Calculated properties

[PET-OMat-S (machine-learned potential)] Co23B6 [Fm-3m], Li substituting for Co (next to 3 B), 1 in 23: substitution energy E_sub = 0.6 eV
[Stillinger-Weber (force field)] Zn6Cd2SeTe7 [Pmm2]: G_VRH = 23.92 GPa, polycrystalline Young's modulus (Hill) = 63.16 GPa, maximum phonon frequency at Γ (simulation cell) = 292.9 cm^-1, excess enthalpy over a mechanical mixture of Pmm2 Zn8SeTe7 and Pmm2 Cd8SeTe7 = 19.19 meV/atom, Poisson's ratio (Hill) = 0.320, isotropic aggregate V_P = 3.980 km s⁻¹
[r2SCAN meta-GGA] Mg3In [P63/mmc]: formation enthalpy = -0.1 eV atom⁻¹
[r2SCAN+rVV10] LaScNiP2(10-10) surface [P63mc], thickness t = 3.5 Å: theoretical smallest valence-to-conduction band gap at the same k-point = 0.156 eV
[DFT-LDA] BaMgAu2Zn [I-4m2] (remark: doubtful: it includes the strain energy of another functional's geometry): formation enthalpy = -0.5 eV atom⁻¹
[vdW-DF3-opt1] baryte (BaSO4), (1 0 0) facet, thickness t = 8.8 Å: theoretical smallest valence-to-conduction band gap at the same k-point = 4.685 eV
[r2SCAN+D3(BJ)-ATM] Ba2NbN3 [C2/c], neutral Nb vacancy, 24-atom cell, from the pure elements (remark: doubtful: it includes the strain energy of another functional's geometry): formation enthalpy = 11.9 eV
[HSE06 hybrid DFT] TaIrO4(1 0 0) surface [C2/m], thickness t = 11.9 Å: electron affinity χ = 4.7 eV
[HISS] Pd2Au5Zn [Pbam]: electronic DOS in a window of about ±0.4 eV centered on the Fermi energy = 0.204 states/eV per atom
[r2SCAN meta-GGA] CoAg3Al3 [R3m]: mean atomic volume = 16 Å3/atom
[r2SCAN meta-GGA] TiNbZn2 [P4/mmm]: a = 3.981 Å, lattice parameter c = 3.904 Å
[r2SCAN meta-GGA] Nb2Ru [I4/mmm], (001) surface, 14.4 Å film: work function Φ = 4.1 eV
[BLYP] Ga6Al2P7Sb [P1], indium substitutional on aluminum (In_Al) (next to 2 P and 2 Sb), 1/4 substitution (remark: doubtful: it includes the strain energy of another functional's geometry): substitution energy E_sub = 1.3 eV
[r2SCAN meta-GGA] Rh3PtAl4 [P4/mmm], neutral rhodium-on-aluminum antisite (Rh_Al) (next to 8 Rh), calculated in a cell of 32 atoms: avg. 1NN radial relaxation around the defect (+ outward, − inward) = 0.060 Å, largest host-atom relaxation distance = 0.082 Å
[r2SCAN meta-GGA] Sr2Pd4ZnP3 [P-4m2], cadmium substitutional on palladium (Cd_Pd) (site 1 of 3), 1/16 substitution: substitution energy E_sub = 0.8 eV
[GGA-PBEsol] Y2BiTe [R-3m], neutral Te vacancy, 28-atom cell: electronic DOS in a window of about ±0.4 eV centered on the Fermi energy = 0.432 states/eV per atom
[HSE06 hybrid DFT] BeCd2SeTe2 [I-4m2], (100) surface, 10.6 Å film: theoretical E_gap = 2.1 eV
[r2SCAN meta-GGA] La8P4SeS2 [C2/m]: mean atomic volume = 29 Å3/atom
[r2SCAN meta-GGA] MgHg2STe2 [P1]: mean atomic volume = 31 Å3/atom
[GGA-PBEsol] PuIn [P4/mmm]: mean atomic volume = 24 Å3/atom
[GGA-PBEsol] Y2PdAg [P4/mmm], (110) surface, 19.8 Å film: work function Φ = 3.3 eV
[HSE06 hybrid DFT] Rh3Ga, (111) film, about 13 Å thick: work function Φ = 4.9 eV
[CHGNet 0.3.0 (machine-learned potential)] SrCa3FePtO8 [Amm2]: maximum phonon frequency at Γ (simulation cell) = 684.4 cm^-1
[GGA-PBEsol] M-YTaO4, tellurium substitutional on tantalum (Te_Ta), 1/4 substitution: substitution energy E_sub = 7.5 eV